Simulation summary

formula, symmetry, case, theory, remark, result
LiHoO2, P2_1/c, mobile electrons, r2SCAN+SOC, -, thermopower S with 1e+18 carriers/cm³ at room temperature -396 μV/K; thermopower S with 1e+19 carriers/cm³ at room temperature -206 μV/K; thermopower S with 1e+20 carriers/cm³ at room temperature -65 μV/K
CaHfO3, R-3, hole carriers, r2SCAN+SOC, -, maximum power factor divided by relaxation time at room temperature 26 ×10¹⁰ W/(m K² s); maximum power factor divided by relaxation time at 600 K 27 ×10¹⁰ W/(m K² s); maximum power factor divided by relaxation time at 900 K 25 ×10¹⁰ W/(m K² s)
Ba2V2O7, P-1, mobile electrons, r2SCAN+SOC, "The electrons are so heavy that they may hop rather than move in bands, which the calculation assumes", maximum power factor divided by relaxation time at room temperature 0.59 ×10¹⁰ W/(m K² s); maximum power factor divided by relaxation time at 600 K 0.66 ×10¹⁰ W/(m K² s); maximum power factor divided by relaxation time at 900 K 0.89 ×10¹⁰ W/(m K² s)
YSeF, P2_1/m, -, HSE, -, electronic dielectric constant 4.65; optical index n 2.16; birefringence δ 0.102; below-gap reflectance 0.134; αel 8.42 Å³ per formula unit
LaPdSi, I41md, -, r²SCAN, -, Drude plasma energy 3.1 eV; root-mean-square Fermi velocity 0.37 ×10⁶ m/s; ω_log 14 meV; α²F(ω)/ω-weighted RMS phonon energy 18 meV; product λ⟨ω²⟩ of electron-phonon coupling strength and mean-square phonon energy 240 meV²; phonon energy at 50% of the integrated e-ph coupling strength λ 13 meV
BaAg2O4, I4_1/a, at 300 kelvin, r²SCAN, -, wavenumber below which modes carry 50% of the heat in a polycrystal with 100 nm grains 64 cm^-1; wavenumber below which modes carry 90% of the heat in a polycrystal with 100 nm grains 143 cm^-1
YSi2, C2/m, -, r²SCAN, without LO-TO splitting, highest-frequency Γ mode without LO–TO splitting 430 cm^-1
SrNi(CN)4·5H2O, C2/m, -, r2SCAN+rVV10, -, average phonon frequency of the Sr atoms 124 cm^-1; average phonon frequency of the Ni atoms 261 cm^-1; average phonon frequency of the C atoms 711 cm^-1; average phonon frequency of the O atoms 363 cm^-1; average phonon frequency of the N atoms 519 cm^-1; average phonon frequency of the H atoms 1655 cm^-1
Sr2RhIrO8, P-1, -, r²SCAN, -, root mean square displacement (RMSD) of Ir along the crystallographic a axis at 298 K 0.081 Å; root-mean-square displacement of iridium atoms along b at 298 K 0.056 Å; square root of the c-axis mean-square displacement (MSD) of Ir at 298 K 0.074 Å; root mean square displacement (RMSD) of O along the crystallographic a axis at 298 K 0.113 Å; root-mean-square displacement of oxygen atoms along b at 298 K 0.089 Å; square root of the c-axis mean-square displacement (MSD) of O at 298 K 0.099 Å
ZnS, P3m1, -, r²SCAN, -, "maximum squared thickness-shear coupling factor 0.4 %; largest thin-film piezoelectric coefficient e31,f 0.15 C/m2; max. energy harvesting FoM 0.28 GPa"
Ba2YbBiO6, R-3, -, r²SCAN, -, calculated band gap 0.83 eV
Cu2ZnSiSe4, Pmn21, -, r²SCAN, signs depend on the cell's orientation, electrooptic constant r33 -2.94 pm/V; electrooptic constant r23 1.28 pm/V; electrooptic constant r42 0.91 pm/V; electrooptic constant r51 0.47 pm/V; electrooptic constant r13 0.39 pm/V
BaB5O7F3, Cmc21, -, r²SCAN, signs depend on the cell's orientation, e15 coefficient 0.03 C/m2; e24 coefficient 0.06 C/m2; e31 coefficient -0.04 C/m2; e32 coefficient 0.23 C/m2; e33 coefficient 0.32 C/m2
IrPSe, Pca2_1, -, r²SCAN, -, electron Fröhlich coupling constant 0.177; polaronic binding energy of a conduction electron 7.9 meV; electron-polaron mass m_pol 0.63 m₀; hole–LO-phonon Fröhlich coupling αh 0.211; h⁺ polaron binding energy 9.4 meV; effective mass of the hole polaron 0.84 m₀
BeS, P6_3mc, -, r²SCAN, without LO-TO splitting, highest-frequency Γ mode without LO–TO splitting 673 cm^-1
Mg3Cr2O8, C222_1, -, r2SCAN+U and HSE06, signs depend on the cell's orientation, piezo coefficient d14 6.5 pC/N; piezo coefficient d25 -4.8 pC/N; piezo coefficient d36 -5.5 pC/N